Compound; Space group; Case; Functional; Remark; Result
β-Si3N4; P63/m; interstitial Pt, net spin 1 μB at charge +1 and 0 μB at charge 0; DFT (r2SCAN); such energies were too low in their lab check; "Eem for electron capture at q = +1 (vertical, if radiative) 2.38 eV; vertical photoionisation energy for electron release from charge state 0 4.76 eV; classical (Franck-Condon) emission energy for radiative hole capture at charge 0 0.23 eV; vertical absorption energy for exciting a valence band electron to the defect at charge +1 2.61 eV"
CsCl-type CaHg; Pm3̄m; r2SCAN-optimized geometry; r2SCAN + Boltzmann transport with a constant relaxation time; "this method missed its lab check on Hall coefficients for a constant mean free path; the mean Hall coefficient's sign depends on the scattering that is assumed"; 295 K ordinary Hall coeff. (low field, − for electrons, + for holes) -0.149 ×10⁻¹⁰ m³/C
gas-phase dissociative ionization e⁻ + Se(OMe) → Se + OCH3⁺ (rearranged) + 2 e⁻; -; -; PBE0-D3(BJ)//ωB97X-D3(BJ); not checked against measurements; thermodynamic threshold energy at 0 K 9.68 eV
HfO2; Pca21; Au on Hf's site; hybrid DFT (HSE06); -; "nearest-neighbour Au–O distance, charge state +1 1.97 angstrom; magnitude of the Au displacement from its lattice site for defect charge +1 0.33 angstrom; nearest-neighbour Au–O distance, charge state 0 1.99 angstrom; magnitude of the Au displacement from its lattice site for defect charge 0 0.29 angstrom; nearest-neighbour Au–O distance, charge state -1 1.98 angstrom; magnitude of the Au displacement from its lattice site for defect charge -1 0.26 angstrom"
Ca_i in amorphous SiO₂; -; charge state +2, averaged over cells; DD-PBE0 on r2SCAN geometries; "not checked against measurements; a learned potential made the glass"; energy barrier to migrate 10 Å from the most stable site 1.02 eV
Ti substitution for Si at the (011) TB in MnP-type NiSi; -; A = 0.66 nm² per solute; DFT (PBEsol); not checked against measurements; Rice-Wang change in work of separation per solute atom, solute left in its as-cleaved position (negative if embrittling) -0.09 eV
gas-phase reaction Al(hfac)(CH3)2 → Al(CH3)2 + hfac; -; hfac: hexafluoroacetylacetonate; a collision-limit estimate on r2SCAN-D4//PBE0-D3(BJ) with Lindemann falloff; not checked against measurements; lg(k_upper / s⁻¹) at 300 °C, 100 Pa of N₂ -31.0
amorphous MoO₃ slab with a surface OH density of 4.1 per nm², modeling the native oxide on molybdenum; -; bis(2,4-dimethylpentadienyl)ruthenium adsorbed, cell footprint 1.46 nm², gas pressure set to 10 Pa; transition-state theory on rev-vdW-DF2//r2SCAN+rVV10; "not checked against measurements; a structure isn't fully relaxed; includes a surface proton's move; its electronic state is in doubt; one patch of a glass that a learned potential made; with estimated vibrations"; log10 of the equilibrium fractional coverage by the intact molecule at 250 °C, ignoring reactions -5.8
dissociative electron ionisation of an isolated WSCl₄ molecule giving neutral WCl₄, S⁺ and 2 outgoing electrons; -; -; PBE0-D3(BJ)//ωB97X-D3(BJ); not checked against measurements; thermodynamic threshold energy at 0 K 14.40 eV
amorphous InGaZnO₄; -; "Ga atom (bonded to 4 O; 2.93 Å from the defect) at interstitial H (charge +1; as a hydroxyl; nearest metals Zn at 2.4 Å, Zn at 2.5 Å, Zn at 2.5 Å, In at 2.7 Å and Ga at 2.9 Å)"; LAK on r2SCAN geometries; "such values missed their lab check; a learned potential made the glass"; gallium-71 quadrupolar coupling C_Q 21.1 MHz
adsorbed Al(C₂H₅)₂ on Al/Co-terminated CoAl(110); -; -; rev-vdW-DF2; this method missed its lab check; formation energy E_f with respect to solid aluminum and gaseous CH₄ and H₂ 1.19 eV
the aqueous oxidation of the Si-Si bond of Si(OSiH3)(SiH3)(OH)-SiH3 (a cluster model of silicon with oxygen) by peracetic acid; -; 3 further explicit waters, etchant at 1 mol/L, multistep oxidation; ωB97M-V/SMD//B3LYP-D4; this method missed its lab check; "relative electronic energy of the pre-reactive complex (separated reactants set to zero) -45.2 kJ/mol; electronic energy of TS1 (Si–O bond formation and 3 H transfers) relative to the separated reactants 13.3 kJ/mol; electronic energy of the adduct intermediate relative to the separated reactants -16.3 kJ/mol; electronic energy of the second transition state relative to the separated reactants (Si-O forms, Si-Si breaks, O-O breaks and 2 H transfers) 23.9 kJ/mol; electronic energy of the product complex relative to the isolated reactants -605.2 kJ/mol"
Ta_2 on single-layer WSe₂; -; lowest-energy structure lying parallel to the surface; r2SCAN+rVV10; the flat form isn't level; "minimum Ta–Ta distance within the cluster 2.32 angstrom; nearest-neighbor distance to a surface Se atom 2.48 angstrom; net Bader charge of the cluster 0.85 e; Hirshfeld-partitioned net spin moment on the supported cluster 0.3 Bohr magnetons; cluster adhesion energy referenced to the unrelaxed gas-phase cluster in its supported shape (positive means bound) 2.56 eV"
the aqueous equilibrium [Cu(HSO4)(H2O)3] ⇌ [Cu(SO4)(H2O)2]⁻ + H2O + H⁺; -; ligand, in any protonation state: sulfate; ωB97M-V/SMD//B3LYP-D4 with 12 explicit outer waters; "this method missed its lab check; the method's mean absolute error on like measurements is 1.6 log units; a species often fell apart among outer waters"; "acid dissociation constant (pKa) at 25 °C 0.1; ΔG° of reaction at 25 °C 0.8 kJ/mol"
gaseous CHF2CHF⁻; -; singlet, in loosely held pieces, anion of: 1,2,2-trifluoroethyl radical; ωB97X-D3(BJ); -; "zero-point energy 0.980 eV; harmonic wavenumber of the lowest-frequency vibration 92 cm^-1; highest harmonic frequency ω_max 3204 cm^-1"
stack of MoS2, MoS2 and WS2 (bottom to top) in AbA CaC BcB stacking; -; site order bottom to top, uppercase = anion, coherently strained layers; HSE06 on r2SCAN+rVV10 geometries; not checked against measurements; "energy of the valence band top at the Gamma point measured from the vacuum level above -5.708 eV; layer-resolved VBM weight (layer 1, numbered bottom to top) 18 %; layer-resolved VBM weight (layer 2, numbered bottom to top) 52 %; layer-resolved VBM weight (layer 3, numbered bottom to top) 30 %; conduction band minimum at K relative to the top vacuum level -4.153 eV; projected weight of the lowest-energy conduction band state on layer 1 from the bottom 0.00 %"